DFT results

CsIrAs2Se6 in C2/m | r2SCAN | energy of the lowest opposite-spin conduction state above the conduction band minimum 0.00 eV | vertical energy gap from the conduction band edge to the next band up 0.57 eV | minimum splitting between the top two valence bands near the VBM 0.08 eV | effective hole mass m_h* along the direction of smallest mass 0.89 m₀ | maximum eigenvalue of the hole effective-mass tensor 1.52 m₀ | splitting between the spin-up and spin-down valence band maxima 0.00 eV
BiCuO₂ in P2₁/m, no. 11 | r2SCAN | energy of the lowest opposite-spin conduction state above the conduction band minimum 0.00 eV | vertical energy gap from the conduction band edge to the next band up 1.59 eV | minimum splitting between the top two valence bands near the VBM 0.24 eV | effective hole mass m_h* along the direction of smallest mass 1.09 m₀ | maximum eigenvalue of the hole effective-mass tensor 6.70 m₀ | splitting between the spin-up and spin-down valence band maxima 0.00 eV
AsKPtS₂ in P2₁, no. 4 | r2SCAN | energy of the lowest opposite-spin conduction state above the conduction band minimum 0.00 eV | vertical energy gap from the conduction band edge to the next band up 0.83 eV | minimum splitting between the top two valence bands near the VBM 0.00 eV | effective hole mass m_h* along the direction of smallest mass 1.23 m₀ | maximum eigenvalue of the hole effective-mass tensor 4.73 m₀ | splitting between the spin-up and spin-down valence band maxima 0.00 eV
SrO in P63/mmc | a calculation of effective masses (r2SCAN on HSE06's structure, without spin-orbit coupling) | energy of the lowest opposite-spin conduction state above the conduction band minimum 0.00 eV | vertical energy gap from the conduction band edge to the next band up 0.72 eV | minimum splitting between the top two valence bands near the VBM 0.13 eV | effective hole mass m_h* along the direction of smallest mass 0.69 m₀ | maximum eigenvalue of the hole effective-mass tensor 2.79 m₀ | splitting between the spin-up and spin-down valence band maxima 0.00 eV